PBEsol predicts that A15 trivanadium silicide (No. 223) (remark: doubtful) has a DOS near E$_F$ (about ±0.4 eV) of 1.153 states/eV per atom.

PBEsol predicts that neutral V$_{\mathrm{Sb}}$ (site 1 of 5) in ordered In$_{0.4}$Ga$_{0.6}$Sb (No. 8) (30 atoms per supercell) (remark: doubtful: it relaxed to a cell whose proportions differ from the given one's by over 8%) has a DOS near E$_F$ (about ±0.4 eV) of 0.201 states/eV per atom.

PBEsol predicts that Nb substituting for Fe in bcc Fe (Im-3m) (1 in 32) has a DOS near E$_F$ (about ±0.4 eV) of 0.876 states/eV per atom, a spin polarization ratio near the Fermi energy of 27.91 %, a total magnetization of the cell of 65.06 μB and a maximum site-projected spin moment of 2.290 μB.

r2SCAN gives Ta substituting for Mo in a sheet of WMoTe4 (1 in 6) a DOS near E$_F$ (about ±0.4 eV) of 0.218 states/eV per atom.

PBE predicts that Ag$_{\mathrm{Ni}}$ in CoNiSi$_4$ (No. 123) (1-in-4 replacement) has a DOS near E$_F$ (about ±0.4 eV) of 0.206 states/eV per atom.

r2SCAN predicts that GeSi$_3$C$_3$Sn (No. 156) has a DOS near E$_F$ (about ±0.4 eV) of 0.140 states/eV per atom.

LDA predicts that neutral V$_{\mathrm{Nb}}$ in a sheet of NbS$_2$ (niobium disulfide) (36 atoms per supercell) has a DOS near E$_F$ (about ±0.4 eV) of 0.425 states/eV per atom.

LDA predicts that neutral Ta$_{\mathrm{Nb}}$ in ordered Ta$_{0.6}$Nb$_{0.4}$C (No. 12) (30 atoms per supercell) has a DOS near E$_F$ (about ±0.4 eV) of 0.328 states/eV per atom.